First-principles data

Formula  Symmetry  System  Method  Remark  Result
Ge₂Sc₂Te₅  P-3m1  neutral Te-site vacancy (V_Te) (next to 3 Ge and 3 Sc), periodic cell with 36 atoms  r²SCAN+rVV10  -  calculated largest spacing between adjacent energy levels near the Fermi level 0.452 eV; calculated electronic gap between occupied and empty levels 0.452 eV
BiAsSeTe2  -  sheet  PBEsol  -  calculated bandgap 0.69 eV
Ir₂Pd₃  Immm  -  PBE  doubtful: it includes the strain energy of another functional's geometry  formation energy per atom 0.20 eV per atom
ScSbSeTe2  Cm  sheet, 1 layer  PBE+D3(BJ)  -  calculated bandgap 0.20 eV